DFT results

Q: What does r2SCAN ΔSCF give for Be on the Ga site neighboring Sc on the Ga site (BeGa–ScGa) in α-GaN (charge -1, atom: Be with 4 N at 1.79 to 1.88 Å, part of the defect) (remark: such values missed their lab check, which had only other elements)?
A: The ΔE_B(Be 1s) relative to Be_Ga (q = -1) is -0.03 eV.

Task: estimate the PBEsol ΔSCF on r2SCAN geometries result for Be on In's site next to P on In's site in zinc-blende InP (F-43m) (charge +1, atom: Be with 4 P at 2.19 to 2.49 Å, part of the defect) (remark: such values missed their lab check, which had only other elements; one k-point can split like atoms by about 0.3 eV).
Answer: ΔE_B(Be 1s) relative to Be_In (q = -1) 0.69 eV

Q: What does HSE06 ΔSCF on r2SCAN geometries give for Be on Si's site next to interstitial O in 4H-SiC (P63mc) (4H polytype, charge -2, on the Si site with 4 C at 1.89 to 1.90 Å, atom: Be with 1 O at 1.53 Å and 3 C at 1.86 to 1.87 Å, part of the defect) (remark: such values missed their lab check, which had only other elements)?
A: The ΔE_B(Be 1s) relative to Be_Si (q = -2) is -0.08 eV.

Task: estimate the HSE06 ΔSCF on r2SCAN geometries result for Be on Ga's site next to interstitial H in β-Ga2O3 (C2/m) (charge 0, on the Ga site with 4 O at 1.84 to 1.87 Å, atom: Be with 4 O at 1.60 to 1.94 Å, part of the defect) (remark: such values missed their lab check, which had only other elements).
Answer: ΔE_B(Be 1s) relative to Be_Ga (q = -1) 0.63 eV